DFT results

| formula | case | method | remark | result |
|---|---|---|---|---|
| fluorine substituting for oxygen in amorphous InGaZnO4 with a low density of 4.75 g/cm³ | parent site O, CN = 3: Ga (1.82 Å), In (2.15 Å), In (2.16 Å) | r2SCAN | a learned potential made the glass; not checked against measurements; one site in one model | Fermi level, counted upwards from the conduction band minimum, at which the ion takes two electrons and parts into a neutral O vacancy and a distant ion (charge +1) 0.39 eV |
| Sb diffusion along the (10-11)[1-210] symmetric tilt grain boundary in hcp Ru | - | RPBE | the same calculation in r2SCAN missed its lab check | vacancy-mediated migration barrier of substitutional Sb on Ru sites along [1-210], as an Sb–vacancy pair 1.98 eV; vacancy-mediated migration barrier of substitutional Sb on Ru sites along [10-1-2], as an Sb–vacancy pair 2.61 eV |
| otherwise H-covered Si(001)-2×1 | band of the Si-Cl stretch of Cl bonded to Si (one mode per cell) at the reacting site before the step Cl* + H* → HCl(g) (with both atoms from the first of two neighbouring top atoms that aren't dimerised (SiH-Cl and SiH-H); each site atom also has an outer H), 2.4 nm² cell | r2SCAN+rVV10 | not checked against measurements | IR intensity per cell from the dynamic dipole normal to the surface 25 km/mol |
| vacant As site near the boundary between HfO2 and GaAs(110) | at 0.9 Å into GaAs off interface 1, the GaAs (110) upper face bordering HfO2, with bonds to 3 Ga and 1 Hf | TASK | one site in one model; a metastable level in HSE06; includes a wider rearrangement of the stack; the defect moves or rebonds away from this site; not converged with the cell's size; the same calculation in HSE06 missed its lab check | (-1/-2) charge transition level above the VBM of GaAs 1.08 eV |